Simulation summary

* Ba<sub>2</sub>NbO<sub>4</sub> (barium niobium oxide) (I4/mmm): PBEsol enthalpy of formation -2.86 eV/atom
* NiIrSi (nickel iridium silicide) (F-43m): r2SCAN enthalpy of formation -0.59 eV/atom
* bixbyite In2O3 (Ia-3): r2SCAN+rVV10 enthalpy of formation -1.91 eV/atom [lab value: formation enthalpy = -926 kJ/mol (C-M2O3 type, 298 K)]
* PtSnS (platinum tin sulfide) (P2<sub>1</sub>3): r2SCAN enthalpy of formation -0.66 eV/atom
* La<sub>7</sub>ScNb<sub>24</sub>O<sub>72</sub> (lanthanum scandium niobium oxide) (P1), spin polarization neglected: r2SCAN enthalpy of formation -3.10 eV/atom
* V<sub>3</sub>Ra<sub>5</sub>O<sub>12</sub>F (P6<sub>3</sub>/m): r2SCAN+rVV10 enthalpy of formation -3.19 eV/atom
* Ga<sub>2</sub>GeSe (I-42d): r2SCAN enthalpy of formation -0.35 eV/atom
* Y<sub>4</sub>Sb<sub>3</sub>Se (Cmmm): PBEsol enthalpy of formation -1.38 eV/atom
* CsCuO (I4/mmm): HSE06 enthalpy of formation -0.98 eV/atom
* Ag<sub>6</sub>InSb (silver indium antimonide) (Pmm2): r2SCAN enthalpy of formation 0.00 eV/atom
* Ba7Cu16MnO16 (I-42m): r2SCANh enthalpy of formation -1.44 eV/atom
* BaOsGa<sub>3</sub> intermetallic (Pm-3m): PBEsol enthalpy of formation -0.40 eV/atom